Mg2CuAgBi2 (#6) by DFT-r2SCAN -> enthalpy of formation -0.14 eV atom⁻¹
Ac2AsH2Cl (P-3m1) by DFT-r2SCAN -> enthalpy of formation -1.54 eV atom⁻¹
Sr2Ca4Bi3F2 (#139) by r²SCAN+rVV10 -> enthalpy of formation -1.87 eV atom⁻¹
NiRh18Zn10B8 (#127) by DFT-r2SCAN -> enthalpy of formation -0.44 eV atom⁻¹
NbV2Ga (#123) by DFT-r2SCAN -> enthalpy of formation -0.20 eV atom⁻¹
Eu2PdAuIn4 (Amm2) by DFT-r2SCAN -> enthalpy of formation -0.69 eV atom⁻¹
Na4Zr2TiO4(CO3)4 (C2/c) by DFT-r2SCAN -> enthalpy of formation -2.39 eV atom⁻¹
Sr2IrIn6 (#164) by DFT-r2SCAN -> enthalpy of formation -0.43 eV atom⁻¹
RbMnIBr2 (P21/m) by r²SCAN+U+rVV10 -> enthalpy of formation -1.40 eV atom⁻¹
Pa3Be2Si4 (#12) by DFT-r2SCAN -> enthalpy of formation -0.53 eV atom⁻¹
Ce(AsO4)F (#62) by DFT-r2SCAN -> enthalpy of formation -2.59 eV atom⁻¹
Cu9(PO4)8 (#2) by DFT-r2SCAN -> enthalpy of formation -1.58 eV atom⁻¹
Ti4N3 (#12) by DFT-r2SCAN -> enthalpy of formation -1.69 eV atom⁻¹
Ba2SnBi3 (Pnma) by r²SCAN+rVV10 -> enthalpy of formation -0.75 eV atom⁻¹
CaAuIn3 (P21/m) by DFT-r2SCAN -> enthalpy of formation -0.47 eV atom⁻¹
C10H14 (#14) by r²SCAN+rVV10 -> enthalpy of formation -0.10 eV atom⁻¹